- As5Se8 in F-43m, (110) facet: r2SCAN+rVV10 specific surface energy 0.2 J/m²
- HgZn2S3 in Cc: HSE06 hole Fermi surface complexity factor (HSE06) 1.8, mh* in the lightest direction (HSE06) 0.57 m0, mh* in the heaviest direction (HSE06) 1.28 m0, min[E_VB1(k) − E_VB2(k)] for the top two valence bands near the VBM (HSE06) 0.02 eV, assured hole Fermi surface complexity factor (HSE06) 1.8, assured DOS mass md* for holes from HSE06 1.26 m0